Computed values

Q: What does HSE06 on r2SCAN geometries give for an O atom (bonded to 3 Ga; 3.94 Å from the defect) at an O vacancy (charge 0; the missing O was bonded to 1 In and 2 Ga; nearest metals Ga at 1.7 Å, In at 1.8 Å, Ga at 2.4 Å, Ga at 3.4 Å and Ga at 3.4 Å) in amorphous oxide of In and Ga in the atomic ratio 1:2 (remark: such values missed their lab check; a learned potential made the glass; it may ionize in a larger cell)?
A: The NQCC C_Q for ¹⁷O is 6.39 MHz.

Task: estimate the r2SCAN on HSE06 geometries result for W on Hf's site next to interstitial H in monoclinic HfO2 in P21/c (charge 0, spin 1/2, about C1 symmetry, nucleus: Hf with 7 O at 2.04 to 2.25 Å, 3.31 Å from the atom with the most spin).
Answer: site spin magnetisation (Voronoi-cell integration) 0.001 electrons

Q: What does RPBE on rescaled r2SCAN geometries give for migration of the hydrogen interstitial in N2TaTi in I41/amd, #141 (remark: not checked against measurements; the real crystal is probably full of vacancies, unlike this ideal one)?
A: The 3D migration energy barrier E_m without zero-point correction is 0.80 eV and the activation energy for three-dimensional migration including r2SCAN zero-point energy is 0.74 eV.

Q: What does HSE06 ΔSCF on r2SCAN+rVV10 geometries give for an N atom (bonded to 2 C and Ta; one of 3 alike) of intact adsorbed Ta(NMe2)5 on dried amorphous SiO2 surface with strained, exposed Si and a free OH density of 1.4 nm⁻² (coverage = 0.69/nm2) (remark: not checked against measurements; one small patch, and a learned potential made the glass; the surface is metastable, as it has a lower form; at best metastable, as a reacted form is lower)?
A: The nitrogen 1s core-level binding-energy shift relative to N bonded to 2 C and Ta in gaseous Ta[N(CH3)2]5, mean of 5 atoms of this kind is 1.52 eV.